DFT results

compound & space group & system & theory & result \\
\hline
Bi$_{2}$Sb$_{2}$P$_{3}$I$_{3}$ & No. 8 & (001) in-plane biaxial strain of +1% & PBE+D3(BJ) & density of states within about 0.2 eV of the Fermi energy 0.348 states/eV per atom; strain energy per atom 0.954 meV/atom; mean in-plane stress σ$_{∥}$ (positive = tensile) 0.411 GPa \\
Li$_{2}$Cu$_{2}$NCl & No. 71 & (010) in-plane biaxial strain of +1% & SevenNet-l3i5 (machine-learned potential) & atomic volume 16.2 Å³/atom \\
nickel monosilicide & No. 194 & - & DFT-PBE & electronic density of states at the Fermi level N(E$_{F}$) 0.474 states/eV per atom; Fermi velocity averaged over the Fermi surface 6.949 10⁵ m/s \\
VMoN2 & P63/mmc & - & DFT-PBEsol & density of states within about 0.2 eV of the Fermi energy 0.302 states/eV per atom \\
VPtTe$_{4}$ & No. 10 & P = 8 GPa & PET-OMat-S (machine-learned potential) & atomic volume 23.2 Å³/atom \\
Ti$_{3}$MoAl$_{8}$ & No. 44 & (001) in-plane biaxial strain of -1.5% & DFT-PBEsol & atomic volume 15.1 Å³/atom \\
W$_{3}$GeSi$_{5}$ & No. 44 & (001) in-plane biaxial strain of -1.6% & DFT-PBE & longest center-to-vertex distance in the Ge coordination polyhedron 2.680 Å; relative change in the (001) interplanar spacing 0.647 % \\
HfNbN2 & P-6m2 & - & DFT-PBE & atomic volume 11.2 Å³/atom \\